Simulation summary

DFT-r2SCAN predicts that La2Mn4AlGa3C2 in I4mm, tetragonal (remark: doubtful: the reference from which the result counts may be unsound) has an energy of mixing from LaMn2Al2C and LaMn2Ga2C in the P4/mmm structure of -9.842 meV/atom.